First-principles data

| Crystal | Space group | Method | Formation energy [eV per atom] |
|---|---|---|---|
| rhombohedral BaRhZn2 | R-3m, no. 166 | PBEsol | -0.29 |